Computed values

Calculations on the nearest metal to an H on metal at interstitial H (charge -1) in amorphous InGaZnO$_{4}$ cooled from the melt at 3 K/ps with r2SCAN ΔSCF (remark: not checked against measurements; a learned potential made the glass; some sites include a lasting rearrangement of the glass; most sites probably have a lower form) yield a scatter (1σ) of the core-level Ga 2p binding-energy shift (over 6 sites where that is Ga) of 0.13 eV.